{"formula": "TaRuNiAl", "sg": "P4mm", "case": "(110) surface, 8.6 Å film", "xc": "SevenNet-0 (machine-learned potential)", "surface energy σ [J/m²]": 1.6}
{"formula": "WMoS₂Te₂", "sg": "Pmn2₁", "case": "neutral Te-on-W antisite, 24-atom simulation cell, with respect to the elemental phases", "xc": "optB88-vdW", "remark": "doubtful: it includes the strain energy of another functional's geometry", "defect formation enthalpy ΔH_f [eV]": 4.4}
{"formula": "WMoSe₂Te₂", "sg": "Pm", "xc": "LDA", "calculated energy band gap [eV]": 0.8}
{"formula": "Mg₂BiSb₃O₁₂", "sg": "Cmm2", "case": "neutral missing Mg atom (site 1 of 2), supercell size: 36 atoms", "xc": "HSE06", "calculated gap between the highest occupied and lowest unoccupied levels [eV]": 0.276, "total magnetic moment per cell [μB]": 1.999, "largest atomic spin magnetic moment [μB]": 0.463}
{"formula": "Sn₂S₃Se", "sg": "C2/m", "case": "2D sheet, thickness 1 layer", "xc": "PBE+D3(BJ)", "CBM effective mass [mₑ]": 0.37}
{"formula": "Ti₂Se₃Te", "sg": "P3m1", "xc": "rev-vdW-DF2", "electronic density of states near the Fermi level (within about 0.4 eV) [states/eV per atom]": 0.623}
{"formula": "InGaAlSb₃(010) surface", "sg": "Imm2", "case": "8.9 Å slab", "xc": "HSE06@PBE", "valence band maximum below the vacuum level [eV]": 4.9}
{"formula": "manganese disulphide (MnS₂)", "sg": "Pa3̄", "case": "(001) surface, 5.5 Å slab", "xc": "LDA", "largest atomic spin magnetic moment [μB]": 2.833}